compound, symmetry, system, theory, remark, integrated spin magnetization in the atom's Voronoi volume [electrons]
monoclinic HfO2, P21/c, "Lu on Hf's site next to interstitial Cu, charge -1, spin 1/2, about C1 symmetry, nucleus: Cu with 4 O at 1.96 to 2.34 Å, 3 Hf at 2.59 to 2.74 Å and 1 Lu at 2.64 Å, part of the defect and with the most spin", r2SCAN on HSE06 geometries, this charge is never the stable one, 0.269